Calculated properties

With PET-OMat-S (machine-learned potential), we obtain for kesterite CdCu2GeSe4 in I-4 a ΔHf of -0.33 eV per atom. Calculations on Sn6Co5Au in P-3m1 with PET-OMat-S (machine-learned potential) yield a ΔHf of -0.06 eV per atom. Calculations on niobium carbide (NbC) in F-43m with GGA-PBEsol yield a ΔHf of 0.03 eV per atom. Measurements on NbC (Fm-3m) find a formation enthalpy of -0.72 eV/atom (298 K). Calculations on Pb5CoGd in P4/mmm with GGA-PBEsol yield a ΔHf of -0.07 eV per atom. With r2SCAN-L, we obtain for Ti2TaS2Se4 in P3m1 (remark: doubtful: it includes the strain energy of another functional's geometry) a ΔHf of -1.12 eV per atom. With LDA, we obtain for Tl4C2SeS5 in C2 (remark: doubtful: it includes the strain energy of another functional's geometry) a ΔHf of -0.02 eV per atom. Calculations on PbLi2MgS4 in I-42m with r2SCAN-L yield a ΔHf of -1.05 eV per atom. Calculations on La2CdZnAs2O2 in P-4m2 with BEEF-vdW yield a ΔHf of -1.86 eV per atom.